DFT results

CaCo4P2 in P42/mnm, No. 136, neutral Co vacancy, supercell of 28 atoms by r²SCAN (remark: doubtful: the cells may be in different spin or electronic states, so their differences needn't come from the stated change) -> density of states N(E) averaged over approximately E_F ± 0.4 eV 0.701 states/eV per atom, total magnetic moment per cell 11.69 Bohr magnetons
Y2Pt4InGa3 in P-4m2, No. 115, neutral Pt vacancy (site 3 of 3), supercell of 30 atoms by LDA -> density of states N(E) averaged over approximately E_F ± 0.4 eV 0.512 states/eV per atom
LaZn3In in C2/m, No. 12, substitutional Mg impurity at the Zn site (4-fold site), substitution level 1/18 by r²SCAN -> density of states N(E) averaged over approximately E_F ± 0.4 eV 0.431 states/eV per atom
1T-NbSe2 in P-3m1, No. 164, substitutional Ni impurity at the Nb site, 25% Ni-doped by r²SCAN -> density of states N(E) averaged over approximately E_F ± 0.4 eV 0.564 states/eV per atom
Ni2InBi in P-6m2, No. 187, substitutional Sb impurity at the Bi site (site 1 of 2), substitution level 1/9 by r²SCAN -> density of states N(E) averaged over approximately E_F ± 0.4 eV 0.600 states/eV per atom
BaPtBi3 in P1, No. 1 by HSEsol -> density of states N(E) averaged over approximately E_F ± 0.4 eV 0.395 states/eV per atom
Au2Ga2Sb in P63/mmc, No. 194, neutral Sb vacancy, supercell of 30 atoms by HISS -> density of states N(E) averaged over approximately E_F ± 0.4 eV 0.298 states/eV per atom
HfSb2 in P4/nmm, No. 129, substitutional Ti impurity at the Hf site, substitution level 1/8 by HSE06 -> density of states N(E) averaged over approximately E_F ± 0.4 eV 0.287 states/eV per atom